W<sub>3</sub>Ni<sub>2</sub>Ir<sub>3</sub> (Amm2) by DFT-r2SCAN => net moment 0.0 μB per atom
Cu<sub>2</sub>Si<sub>2</sub>O<sub>5</sub> (C2) by DFT-r2SCAN => net moment 0.0 μB per atom
BiMgTe (R-3m) by DFT-r2SCAN => net moment 0.0 μB per atom
Mg<sub>2</sub>Pd<sub>2</sub>In (P4/mbm) by DFT-r2SCAN => net moment 0.0 μB per atom
Ni6Ag3Cd2In13 (P-3m1) by DFT-r2SCAN => net moment 0.0 μB per atom
TiTaMo (Cm) by DFT-r2SCAN => net moment 0.0 μB per atom
Na<sub>2</sub>CaMn<sub>2</sub>GeV<sub>2</sub>O<sub>12</sub> (I4<sub>1</sub>/acd) by DFT-r2SCAN => net moment 0.0 μB per atom
InTa6Si6N15 (P-62m) by DFT-r2SCAN (remark: the magnetic order is undecided) => net moment 0.0 μB per atom
Ru<sub>3</sub>Nb<sub>4</sub>O<sub>14</sub> (P4<sub>2</sub>/mnm) by SCAN (remark: the magnetic order is undecided) => net moment 0.1 μB per atom
CsSc4GeO2Te2 (P4/mmm) by DFT-r2SCAN => net moment 0.0 μB per atom
PaPtAl (F-43m) by DFT-r2SCAN => net moment 0.0 μB per atom
HfTa2P (Cmcm) by DFT-r2SCAN => net moment 0.0 μB per atom
Ag<sub>31</sub>Cu(SO<sub>4</sub>)<sub>8</sub>Te<sub>8</sub> (R3) by DFT-r2SCAN => net moment 0.0 μB per atom
LiMg<sub>5</sub>NiScO<sub>8</sub> (P4/mmm) by r2SCAN+U => net moment 0.0 μB per atom
TmMgScCS<sub>2</sub> (P3m1) by DFT-r2SCAN (remark: 4f moments left out) => net moment 0.0 μB per atom
Ni2GaAl (P4/mmm) by DFT-PBEsol => net moment 0.0 μB per atom
TmNi2Si2 (I4/mmm, #139) by DFT-r2SCAN (remark: 4f moments left out) => net moment 0.0 μB per atom
AgZrO<sub>3</sub> (P-1) by DFT-r2SCAN (remark: the magnetic order is undecided) => net moment 0.0 μB per atom
Sr<sub>8</sub>Mn<sub>2</sub>FeN<sub>8</sub> (C2/m) by DFT-r2SCAN (remark: the magnetic order is undecided) => net moment 0.0 μB per atom
Sc12Co2IrInSi2 (Immm) by DFT-r2SCAN (remark: the magnetic order is undecided) => net moment 0.0 μB per atom
SrSn<sub>2</sub>Se<sub>5</sub> (Pbam) by r2SCAN+rVV10 => net moment 0.0 μB per atom
FeAl<sub>8</sub>Mo<sub>7</sub>O<sub>24</sub> (Cm) by r2SCAN+U (remark: the magnetic order is undecided) => net moment 0.2 μB per atom
Cs<sub>2</sub>Ga<sub>2</sub>Te<sub>3</sub>S (C2/c) by DFT-HSE06 => net moment 0.0 μB per atom
Bi16NiTi15O56 (C2) by DFT-r2SCAN => net moment 0.0 μB per atom